First-principles data

compound & space group & system & functional & remark & result \\
\hline
LaTiO$_{3}$ & C2/m, monoclinic & (001) slab, film 17.5 angstroms in thickness & hybrid DFT (HSE06) & - & E$_{vac}$ − E$_{VBM}$ 2.70 eV \\
TaNO & I41md & (110) surface, 9.7 Å film & WC & - & E$_{vac}$ − E$_{VBM}$ 6.28 eV \\
NbAu$_{2}$ & P6/mmm, hexagonal & Zn substituting for Au, 1 out of 18 & hybrid DFT (HSE06) & - & density of electronic states g(E) within roughly 0.4 eV on either side of the Fermi level 0.300 states/eV per atom \\
ScAuSnS$_{2}$Se & Cmcm, orthorhombic & As substituting for Se, 1 out of 6 & MS-PBEl & doubtful & net magnetic moment of the simulation cell (spin only) 0.246 Bohr magnetons; maximum spin magnetic moment on a single atom 0.039 Bohr magnetons \\
Li$_{3}$BaTa$_{4}$O$_{12}$ & Im$\bar{3}$, cubic & neutral Li vacancy, supercell size: 40 atoms, reference: pure elements & DFT-PBEsol & - & energy of formation 1.64 eV \\
AgAlSe$_{2}$O$_{8}$ & C2/m, monoclinic & In substituting for Al, 1 out of 4 & vdW-DF3-opt1 & - & calculated largest E$_{g}$ near the Fermi energy 1.527 eV; calculated electronic gap between occupied and empty levels 1.527 eV \\
HfNb$_{2}$C$_{2}$ & C2/m, monoclinic & Y substituting for Hf, 1 out of 7 & MACE-MPA-0 (machine-learned potential) & - & substitution energy E$_{sub}$ 1.31 eV \\
MgTl$_{2}$SiTe$_{4}$ & I$\bar{4}$2m, tetragonal & - & DFT-PBEsol & - & CBM effective mass 0.31 m0 \\
EuGa & C2/m, monoclinic & - & BEEF-vdW & - & density of electronic states g(E) within roughly 0.2 eV on either side of the Fermi level 0.967 states/eV per atom; spin polarization near E$_{F}$ 47.39 %; maximum spin magnetic moment on a single atom 6.611 Bohr magnetons \\
Ca$_{2}$TaPt$_{3}$Ge$_{4}$ & C222, orthorhombic & Sb substituting for Ge (site 3 of 3), 1 out of 12 & hybrid DFT (HSE06) & - & density of electronic states g(E) within roughly 0.4 eV on either side of the Fermi level 0.315 states/eV per atom \\
NiTl$_{2}$OsO$_{6}$ & Fm$\bar{3}$m, cubic & - & PBEsol+DMFT & not the ground state & largest persistent d-electron local moment in the paramagnet 1.863 Bohr magnetons; max. d-shell μ$_{inst}$ 1.911 Bohr magnetons \\
Tl2SeBr6 & I4/m & (101) surface, 11.8 Å film & DFT-PBEsol & - & calculated direct band gap 1.691 eV \\
ZrIrCu & Cmcm, orthorhombic & (100) slab, film 6.3 angstroms in thickness & DFT (LDA) & - & E$_{vac}$ − E$_{F}$ 4.26 eV \\
Mg2AlGa3O8 & R-3m & - & SG4 & - & cell volume per atom 10.2 Å³ per atom \\
Co3NiP4 & Pm & Fe substituting for Co (site 1 of 3), 1 in 12 & r²SCAN+SOC & - & density of electronic states g(E) within roughly 0.4 eV on either side of the Fermi level 0.495 states/eV per atom \\
InAl$_{3}$B$_{2}$P$_{6}$ & P1, triclinic & neutral B vacancy (site 2 of 2), periodic cell with 24 atoms & DFT-PBEsol & - & calculated largest E$_{g}$ near the Fermi energy 0.224 eV; calculated electronic gap between occupied and empty levels 0.000 eV \\
SrBiAs & Cmcm, orthorhombic & - & DFT-PBEsol & doubtful & density of electronic states g(E) within roughly 0.2 eV on either side of the Fermi level 0.372 states/eV per atom \\
CaYAgCu & F$\bar{4}$3m, cubic & - & DFT (r2SCAN) & - & density of electronic states g(E) within roughly 0.4 eV on either side of the Fermi level 0.672 states/eV per atom \\
SrCuRhSb$_{2}$ & P4/nmm, tetragonal & (100) slab, film 9.1 angstroms in thickness & DFT (r2SCAN) & - & average distance from each atom to its closest neighbor 2.713 Å; height difference between the highest and lowest nuclei in the film 7.373 Å; minimum interatomic distance 2.549 Å \\
Mn$_{2}$Fe$_{3}$Al$_{4}$ & P$\bar{3}$m1, trigonal & (10$\bar{1}$0) slab, film 7.1 angstroms in thickness & HISS & - & calculated bandgap energy 0.00 eV \\
Ag$_{7}$Al & Fm$\bar{3}$m, cubic & neutral Al interstitial, Al-rich limit, 32-atom supercell & TM & doubtful: it includes the strain energy of another functional's geometry & energy of formation 1.67 eV \\
HfIrCoGa & F-43m & - & OFR2 & - & magnetic moment 0.25 μB per atom \\
Sr$_{8}$Bi$_{4}$OF$_{2}$ & I4/mmm, tetragonal & Se substituting for Bi (14-fold site), 1 out of 8 & r²SCAN+D3(BJ) & - & calculated largest E$_{g}$ near the Fermi energy 1.211 eV; calculated electronic gap between occupied and empty levels 0.000 eV \\
NiSn2 & Fm-3m & neutral Ni interstitial, 24-atom cell & DFT (r2SCAN) & - & density of electronic states g(E) within roughly 0.4 eV on either side of the Fermi level 0.401 states/eV per atom \\
V$_{4}$WRu & Cmmm, orthorhombic & (100) slab, film 8.4 angstroms in thickness & DFT (r2SCAN) & - & E$_{vac}$ − E$_{F}$ 4.72 eV \\
kesterite CZGS & - & Rh(Ge) center, sublattice concentration 1/4 & DFT-PBEsol & - & substitution energy E$_{sub}$ 1.24 eV \\
AuGa & Pnma, orthorhombic & (110) slab, film 6.2 angstroms in thickness & SG4 & doubtful: it includes the strain energy of another functional's geometry & surface formation energy 0.97 J/m² \\
Pd$_{2}$Ni & Immm, orthorhombic & (001) slab, film 12.2 angstroms in thickness & PET-OMat-S (machine-learned potential) & - & surface formation energy 1.66 J/m² \\
DyAgTe$_{2}$ & P$\bar{4}$2$_{1}$m, tetragonal & (001) slab, film 4.7 angstroms in thickness & PET-OMat-S (machine-learned potential) & doubtful & surface formation energy 0.13 J/m² \\
MgLa$_{3}$Al & Cmcm, orthorhombic & (001) slab, film 5.4 angstroms in thickness & HSE12 & doubtful: it includes the strain energy of another functional's geometry & surface formation energy 0.82 J/m² \\
CoCu & R-3m & (10-11) surface, 8.5 Å film & MEAM (force field) & - & surface formation energy 1.72 J/m² \\
HfSc8Ge3N3 & Cm & middle pair & DFT-PBEsol & doubtful: the reference from which the result counts may be unsound & E$_{int}$ of the pair (< 0 for attraction) 0.197 eV \\